Compound & Space group & Method & Spin splitting ΔE$_{VB}$ [meV] & VB spin-splitting coefficient α [eV Å] & Spin splitting of the conduction band [meV] & Spin-splitting parameter α of the conduction band [eV Å] \\
\hline
ordered CsBr$_{0.2}$Cl$_{0.8}$ & #87 & r2SCAN with spin–orbit coupling & 0.00 & 0.00 & 0.00 & 0.00 \\